{"formula": "Ti4O7", "sg": "C2/m", "case": "spin-orbit: if heavy", "xc": "anisotropic Eliashberg theory in r2SCAN", "anisotropic Migdal–Eliashberg critical temperature T_c (r²SCAN, SOC-corrected where applicable) [K]": 3.6}
{"formula": "Ru3Ti3AsP2", "sg": "P-62m", "case": "spin-orbit: if heavy", "xc": "anisotropic Eliashberg theory in r2SCAN", "anisotropic Migdal–Eliashberg critical temperature T_c (r²SCAN, SOC-corrected where applicable) [K]": 11.4}
{"formula": "Be2Pd", "sg": "P6_3/mmc", "case": "spin-orbit: if heavy", "xc": "anisotropic Eliashberg theory in r2SCAN", "anisotropic Migdal–Eliashberg critical temperature T_c (r²SCAN, SOC-corrected where applicable) [K]": 0.3}
{"formula": "Ga5Rh", "sg": "I4/mcm", "case": "spin-orbit: if heavy", "xc": "anisotropic Eliashberg theory in r2SCAN", "anisotropic Migdal–Eliashberg critical temperature T_c (r²SCAN, SOC-corrected where applicable) [K]": 6.7}
{"formula": "Tc6MoC", "sg": "P3m1", "xc": "anisotropic Eliashberg theory in r2SCAN", "anisotropic Migdal–Eliashberg critical temperature T_c (r²SCAN, SOC-corrected where applicable) [K]": 12.4}
{"formula": "NbZrCN", "sg": "P4/nmm", "case": "spin-orbit: if heavy", "xc": "anisotropic Eliashberg theory in r2SCAN", "anisotropic Migdal–Eliashberg critical temperature T_c (r²SCAN, SOC-corrected where applicable) [K]": 21.4}
{"formula": "CuNbTi", "sg": "P4/nmm", "case": "spin-orbit: if heavy", "xc": "anisotropic Eliashberg theory in r2SCAN", "anisotropic Migdal–Eliashberg critical temperature T_c (r²SCAN, SOC-corrected where applicable) [K]": 4.8}
{"formula": "ZnCa2C6", "sg": "P-3m1", "case": "spin-orbit: if heavy", "xc": "anisotropic Eliashberg theory in r2SCAN", "anisotropic Migdal–Eliashberg critical temperature T_c (r²SCAN, SOC-corrected where applicable) [K]": 0.2}
{"formula": "TcNbSi", "sg": "P-62m", "case": "spin-orbit: if heavy", "xc": "anisotropic Eliashberg theory in r2SCAN", "anisotropic Migdal–Eliashberg critical temperature T_c (r²SCAN, SOC-corrected where applicable) [K]": 15.1}
{"formula": "Mg2YSi2", "sg": "P4/mmm", "case": "spin-orbit: if heavy", "xc": "anisotropic Eliashberg theory in r2SCAN", "anisotropic Migdal–Eliashberg critical temperature T_c (r²SCAN, SOC-corrected where applicable) [K]": 0.0}
{"formula": "CdSr4Si7", "sg": "Fmm2", "xc": "anisotropic Eliashberg theory in r2SCAN", "anisotropic Migdal–Eliashberg critical temperature T_c (r²SCAN, SOC-corrected where applicable) [K]": 6.6}
{"formula": "Li5Si3", "sg": "R-3m", "case": "spin-orbit: if heavy", "xc": "anisotropic Eliashberg theory in r2SCAN", "anisotropic Migdal–Eliashberg critical temperature T_c (r²SCAN, SOC-corrected where applicable) [K]": 1.7}
{"formula": "YB", "sg": "Cmcm", "case": "spin-orbit: if heavy", "xc": "anisotropic Eliashberg theory in r2SCAN", "anisotropic Migdal–Eliashberg critical temperature T_c (r²SCAN, SOC-corrected where applicable) [K]": 1.2}
{"formula": "NiRbN2", "sg": "P4/mmm", "case": "spin-orbit: if heavy", "xc": "anisotropic Eliashberg theory in r2SCAN", "anisotropic Migdal–Eliashberg critical temperature T_c (r²SCAN, SOC-corrected where applicable) [K]": 0.0}
{"formula": "Heusler ZnNi2Ge", "case": "spin-orbit: if heavy", "xc": "anisotropic Eliashberg theory in r2SCAN", "anisotropic Migdal–Eliashberg critical temperature T_c (r²SCAN, SOC-corrected where applicable) [K]": 2.6}
{"formula": "Zn2Nb4Zr3", "sg": "I4/mmm", "case": "spin-orbit: if heavy", "xc": "anisotropic Eliashberg theory in r2SCAN", "anisotropic Migdal–Eliashberg critical temperature T_c (r²SCAN, SOC-corrected where applicable) [K]": 8.5}
{"formula": "Ti2O3", "sg": "C2/m", "case": "spin-orbit: if heavy", "xc": "anisotropic Eliashberg theory in r2SCAN", "anisotropic Migdal–Eliashberg critical temperature T_c (r²SCAN, SOC-corrected where applicable) [K]": 1.7}
{"formula": "ScV2MoC3H", "sg": "R3m", "case": "spin-orbit: if heavy", "xc": "anisotropic Eliashberg theory in r2SCAN", "anisotropic Migdal–Eliashberg critical temperature T_c (r²SCAN, SOC-corrected where applicable) [K]": 19.9}
{"formula": "Pd3B2", "sg": "R-3c", "case": "spin-orbit: if heavy", "xc": "anisotropic Eliashberg theory in r2SCAN", "anisotropic Migdal–Eliashberg critical temperature T_c (r²SCAN, SOC-corrected where applicable) [K]": 0.0}
{"formula": "AlB2-type VB2", "sg": "P6/mmm", "case": "spin-orbit: if heavy", "xc": "anisotropic Eliashberg theory in r2SCAN", "anisotropic Migdal–Eliashberg critical temperature T_c (r²SCAN, SOC-corrected where applicable) [K]": 0.4}
{"formula": "CaYAs2", "sg": "R-3m", "case": "spin-orbit: if heavy", "xc": "anisotropic Eliashberg theory in r2SCAN", "anisotropic Migdal–Eliashberg critical temperature T_c (r²SCAN, SOC-corrected where applicable) [K]": 0.0}
{"formula": "Be5Ni3", "sg": "Im-3m", "case": "spin-orbit: if heavy", "xc": "anisotropic Eliashberg theory in r2SCAN", "anisotropic Migdal–Eliashberg critical temperature T_c (r²SCAN, SOC-corrected where applicable) [K]": 0.1}
{"formula": "Al4GaB6", "sg": "R-3m", "case": "spin-orbit: if heavy", "xc": "anisotropic Eliashberg theory in r2SCAN", "anisotropic Migdal–Eliashberg critical temperature T_c (r²SCAN, SOC-corrected where applicable) [K]": 8.8}
{"formula": "Al4BeB7", "sg": "P-6m2", "case": "spin-orbit: if heavy", "xc": "anisotropic Eliashberg theory in r2SCAN", "anisotropic Migdal–Eliashberg critical temperature T_c (r²SCAN, SOC-corrected where applicable) [K]": 0.5}
{"formula": "LiTiNbPd", "sg": "P4/nmm", "case": "spin-orbit: if heavy", "xc": "anisotropic Eliashberg theory in r2SCAN", "anisotropic Migdal–Eliashberg critical temperature T_c (r²SCAN, SOC-corrected where applicable) [K]": 2.6}
{"formula": "NbTi4N4", "sg": "Cm", "xc": "anisotropic Eliashberg theory in r2SCAN", "anisotropic Migdal–Eliashberg critical temperature T_c (r²SCAN, SOC-corrected where applicable) [K]": 4.0}
{"formula": "TiNb2Se", "sg": "P4/nmm", "case": "spin-orbit: if heavy", "xc": "anisotropic Eliashberg theory in r2SCAN", "anisotropic Migdal–Eliashberg critical temperature T_c (r²SCAN, SOC-corrected where applicable) [K]": 3.8}
{"formula": "Ti4CN3", "sg": "R-3m", "xc": "anisotropic Eliashberg theory in r2SCAN", "anisotropic Migdal–Eliashberg critical temperature T_c (r²SCAN, SOC-corrected where applicable) [K]": 6.4}
{"formula": "GaTi2N", "sg": "P6_3/mmc", "case": "spin-orbit: if heavy", "xc": "anisotropic Eliashberg theory in r2SCAN", "anisotropic Migdal–Eliashberg critical temperature T_c (r²SCAN, SOC-corrected where applicable) [K]": 0.0}
{"formula": "Zr3Al", "sg": "Pm-3n", "case": "spin-orbit: if heavy", "xc": "anisotropic Eliashberg theory in r2SCAN", "anisotropic Migdal–Eliashberg critical temperature T_c (r²SCAN, SOC-corrected where applicable) [K]": 6.3}
{"formula": "Rh5Sr2B4", "sg": "Fmmm", "case": "spin-orbit: if heavy", "xc": "anisotropic Eliashberg theory in r2SCAN", "anisotropic Migdal–Eliashberg critical temperature T_c (r²SCAN, SOC-corrected where applicable) [K]": 9.1}
{"formula": "InMg3Ca2", "sg": "R-3m", "xc": "anisotropic Eliashberg theory in r2SCAN", "anisotropic Migdal–Eliashberg critical temperature T_c (r²SCAN, SOC-corrected where applicable) [K]": 0.0}